Q: What does PBEsol give for the (11-20) surface of In$_{2}$GaP$_{3}$ [P3m1] (slab thickness = 6.1 Å)?
A: The specific surface energy is 0.74 J/m^2.

Task: estimate the PET-OMat-S (machine-learned potential) result for the (11-20) surface of Sr$_{2}$PtAgAs$_{2}$ [P-6m2] (slab thickness = 8.7 Å).
Answer: specific surface energy 0.75 J/m^2